{"formula": "Ba₂Zn₃Ga₄Sn", "sg": "P4̄m2", "case": "neutral native Ba interstitial (Baᵢ), 30-atom host supercell, chemical potentials taken from the elemental phases", "xc": "PET-OMAD-S (machine-learned potential)", "ΔEf [eV]": 2.66}